Calculated properties

With rev-vdW-DF2, we obtain for cubic Rh2CuGe (space group Fm-3m) a formation energy per atom of -0.23 eV atom⁻¹. With DFT (LDA), we obtain for tetragonal In2PBi (space group I-42d) a formation energy per atom of -0.08 eV atom⁻¹. With DFT-HSE06, we obtain for AgGaSe2O8 (space group C2/m) a formation energy per atom of -0.85 eV atom⁻¹. Calculations on rhombohedral Li4BaP2 (space group R-3m) with vdW-DF-cx (remark: doubtful: it includes the strain energy of another functional's geometry) yield a formation energy per atom of -0.84 eV atom⁻¹. Calculations on Ta6AlGa (space group Pm-3) with BEEF-vdW yield a formation energy per atom of -0.09 eV atom⁻¹. With PET-OMAD-S (machine-learned potential), we obtain for rhombohedral ordered Ga0.75Al1.25AsBi (space group R3m) a formation energy per atom of -0.07 eV atom⁻¹. Calculations on orthorhombic KNa2AuSe2 (space group Pnnm) with WC (remark: doubtful: it relaxed to a cell whose proportions differ from the given one's by over 8%) yield a formation energy per atom of -0.85 eV atom⁻¹. With WC, we obtain for Zr2MoAu (space group Fm-3m) (remark: doubtful: it includes the strain energy of another functional's geometry) a formation energy per atom of -0.27 eV atom⁻¹. With DFT-r2SCAN, we obtain for tetragonal Cu2ZnPbTe4 (space group I-42m) a formation energy per atom of -0.24 eV atom⁻¹. Calculations on orthorhombic ordered In0.5Ga0.5AsO4 (space group Immm) with DFT-PBEsol yield a formation energy per atom of -1.41 eV atom⁻¹. With WC, we obtain for Ba2LaNbO6 (space group I4/m) (remark: doubtful: it includes the strain energy of another functional's geometry) a formation energy per atom of -3.07 eV atom⁻¹. With DFT-r2SCAN, we obtain for CdHfN2 (space group I-42d) a formation energy per atom of -0.93 eV atom⁻¹. Calculations on rhombohedral WCu4 (space group R-3m) with DFT-PBEsol yield a formation energy per atom of 0.21 eV atom⁻¹. Calculations on CsRbIn2O4 (space group I-4) with DFT-r2SCAN yield a formation energy per atom of -1.68 eV atom⁻¹. With DFT-PBEsol, we obtain for Y2RuTe (space group R-3m) a formation energy per atom of -0.61 eV atom⁻¹. Calculations on Li2AgAuHfS4 (space group I222) with DFT (LDA) yield a formation energy per atom of -1.01 eV atom⁻¹. With DFT-PBEsol, we obtain for monoclinic SrNb2S6 (space group C2/m) a formation energy per atom of -1.09 eV atom⁻¹. With DFT-HSE06, we obtain for tetragonal ZrRhCuSi2 (space group I-4m2) (remark: doubtful: it includes the strain energy of another functional's geometry) a formation energy per atom of -0.86 eV atom⁻¹. With rev-vdW-DF2, we obtain for Al2Si2O7 (space group C2/m) a formation energy per atom of -3.03 eV atom⁻¹. In the lab, Al2Si2O7 (phase not stated) shows a formation enthalpy of -767.5 kcal/mol, or -3.026 eV/atom (298 K). Calculations on SnPtS2Te2 (space group P3m1) with rVV10 (remark: doubtful: it relaxed to a cell whose proportions differ from the given one's by over 8%) yield a formation energy per atom of -0.39 eV atom⁻¹. Calculations on trigonal ZnIr2Sn2 (space group P-3m1) with vdW-DF-cx yield a formation energy per atom of -0.22 eV atom⁻¹. Calculations on LiAlS2 (space group I-42d) with PET-OMat-S+D3(BJ) (machine-learned potential) yield a formation energy per atom of -1.39 eV atom⁻¹. Calculations on tetragonal Zr2Ti2PbP (space group I4mm) with MACE-MPA-0 (machine-learned potential) yield a formation energy per atom of -0.63 eV atom⁻¹. With optB88-vdW, we obtain for hexagonal Pd3B (space group P6322) (remark: doubtful: it includes the strain energy of another functional's geometry) a formation energy per atom of -0.21 eV atom⁻¹.